Computed values

| crystal | space group | system | theory | remark | result |
|---|---|---|---|---|---|
| GeBi2S4 | No. 166 | ultrathin sheet, 1 layer thick | rVV10 | - | ΔH_f -0.41 eV atom⁻¹ |
| Li4SrBi2 | R-3m | (11-20) surface, 9.5 Å film | HSE06 hybrid DFT | - | γ_surf 0.60 J/m² |
| Ni6Au2Cu2In5 | No. 156 | Pt at the Ni position (site 2 of 6), 1/18 substitution | HSE06 hybrid DFT | - | density of states N(E) averaged over approximately E_F ± 0.4 eV 0.364 states/eV per atom |
| hexagonal Gd2O2S | No. 164 | (11-20) surface plane, 3.8-Å-thick slab | CHGNet 0.3.0 (machine-learned potential) | - | γ_surf 0.77 J/m² |
| H2InAsO5 | No. 2 | Cd at the In position, 1/4 substitution | GW (G0W0 from r2SCAN) | - | calculated highest occupied to lowest unoccupied eigenvalue gap 2.831 eV |
| MgZrAg | No. 129 | (1 0 1) surface plane, 12.6-Å-thick slab | optB88-vdW | doubtful: it includes the strain energy of another functional's geometry | γ_surf 1.51 J/m² |
| LiCdBO3 | P-6 | In substituting for Cd, 1 in 6 | HSE06 hybrid DFT | doubtful | M_tot per cell 0.000 μB; largest on-site spin moment 0.000 μB |
| Pd4Si | - | (101)-oriented film, approximately 9 Å thick, with Au on the outermost Pd sites | vdW-DF2 | - | work function 5.24 eV |
| CsTlTe | No. 156 | (11-20) surface plane, 14.9-Å-thick slab | HISS+SOC | - | ionization energy 3.31 eV |
| Sc7NiI12 | R-3 | neutral Sc vacancy (10-fold site), 40-atom cell, from the pure elements | SevenNet-l3i5 (machine-learned potential) | - | energy of formation 1.53 eV |
| ZrTiIr | No. 12 | Hf at the Zr position, 1/12 substitution | HSE06 hybrid DFT | - | density of states N(E) averaged over approximately E_F ± 0.4 eV 0.547 states/eV per atom |
| Pb4S3Te | No. 8 | neutral S vacancy (4-fold site), 32-atom simulation cell, with respect to the elemental phases | rVV10 | - | energy of formation 2.39 eV |